Q: What does DFT-LDA give for Hf0.5Zr0.5O2 (polar orthorhombic, Pca2_1) with Sr on 3.12% of cation sites and O-site vacancies of which 1.56% of O sites are compensating and 1.56% uncompensated (cell and ions relaxed to zero stress, single Zr16Hf15SrO62 SQS cell, single-domain state, 1 along the long axis, 3 along P measured from the fluorite phase) (remark: not checked against measurements)?
A: The piezoelectric strain coefficient d33 is -2.5 pm/V, the piezoelectric strain coefficient d31 is -0.1 pm/V, the piezoelectric strain coefficient d32 is -2.1 pm/V, the piezoelectric strain coefficient d15 is 0.4 pm/V, the piezoelectric strain coefficient d24 is 9.7 pm/V and the d33,f with in-plane substrate clamping, along c is -3.30 pm/V.

Q: What does spin-polarized r2SCAN+rVV10 on geometries relaxed without spin give for the W/o-Hf0.5Zr0.5O2/W stack in short circuit ((001)-oriented Pca2_1 film, (110)-oriented metal) (8 cation layers thick, ordered cation sublattice, bcc W matched to the film's in-plane cell, single-domain model with abrupt interfaces, polarization taken relative to cubic fluorite, Ti-substituted first electrode plane at the top interface, polarization pointing toward that interface) (remark: the same calculation in HSE06 missed its lab check; a band edge is near the Fermi level in r2SCAN+rVV10, so carriers may spill into the film; electrons in the film probably pin an interface's barrier)?
A: The φ_Bn at the interface where P points from the electrode into the film is 1.37 eV, the φ_Bn at the interface where P points from the film into the electrode is 0.26 eV, the p-type SBH (polarization away from the interface) is 3.21 eV and the p-type Schottky barrier with polarisation pointing towards the interface is 4.32 eV.

Task: estimate the HSE06-D3(BJ)//r2SCAN+rVV10 result for the reaction O-H* + Zr(NMe2)4 → O-Zr(NMe2)3* + HNMe2 (first ligand exchange) on hydroxylated m-ZrO2 ((-111)) with surface densities of 2.3 terminal OH, 2.3 bridging OH and 2.3 H2O per nm² (1.33 nm² simulation cell) (remark: not checked against measurements; other bonds change too).
Answer: E_ads before reaction (negative = bound) -1.68 eV, overall reaction energy, from separated reactants to separated products -2.13 eV and reaction energy from separated reactants to adsorbed products, before desorption -1.85 eV

Q: What does rev-vdW-DF2 give for RhCl3 on CO-precovered Rh(111) (9.9 CO/nm²) (periodic surface cell of 1.01 square nanometres)?
A: The net QTAIM charge on the adsorbate is -0.16 e, the change in surface work function after adsorption is -0.39 eV and the highest adsorbate normal-mode frequency (harmonic approximation) is 393 cm⁻¹.

Task: estimate the r2SCAN+rVV10 result for polar orthorhombic (Pca21) ZrO2 with S on 1.56% of the anion sites (Zr32O63S simulation cell under stress-free conditions, homogeneous 180° switching with the roles of the ferroelectric and spacer layers reversed).
Answer: mean anion–cation relative displacement 0.575 angstrom and path-averaged effective charge of an anion -1.97 e

Task: estimate the ωB97M-V/SMD//B3LYP-D4 result for the aqueous transformation of the reactants HCl and Sc(OH)2(OScCl2(H2O))(H2O) into the products ScCl3(H2O) and Sc(OH)3(H2O) (1 M in pure H2O, no dissociation, no explicit solvent waters) (remark: checked against only a few measurements).
Answer: ΔG of reaction (25 °C) -4.7 kJ mol⁻¹ and electronic energy change of the reaction 8.4 kJ mol⁻¹

Q: What does LAK with a full core hole on r2SCAN geometries give for an O atom (neighbours Ga at 1.85 Å (which has 4 O), Zn at 1.89 Å (4 O), In at 2.05 Å (5 O); 3.82 Å from the defect) at an O vacancy (charge +2; the missing O was bonded to 1 In and 2 Ga; nearest metals Ga at 1.7 Å, Ga at 2.1 Å, In at 2.8 Å, Zn at 3.0 Å and Ga at 3.4 Å) in amorphous In-Ga-Zn oxide (In:Ga:Zn = 1:4:1) (1 eV broadening, energy scale calibrated to ZnO's measured peak) (remark: such values missed their lab check; a learned potential made the glass)?
A: The O K-edge onset energy (σ = 0.25 Mb) is 531.57 eV, the center of mass of the O K-edge XAS spectrum between 528 and 548 eV is 538.91 eV, the oxygen K-edge absorption peak energy (1st of 4 peaks) is 533.0 eV, the energy of the 2nd of 4 maxima in the oxygen K-edge X-ray absorption spectrum is 534.5 eV, the O K-edge absorption peak energy (3rd of 4 peaks) is 540.4 eV and the energy of the 4th of 4 peaks in the oxygen K-edge X-ray absorption spectrum is 542.2 eV.

Task: estimate the PBEsol on HSE06 geometries result for the V_Al–Mg_Al center in 2H-aluminum nitride (charge -1, spin 3/2, about Cs symmetry, nucleus: N with 3 Al at 1.84 Å, 3.23 Å from the atom with the most spin).
Answer: isotropic hyperfine parameter A_iso of ¹⁴N 7.53 MHz, nitrogen-14 anisotropic hyperfine parameter (A∥ − a)/2 6.17 MHz, C_Q(¹⁴N) 2.51 MHz and Voronoi spin population of the atom 0.420 electrons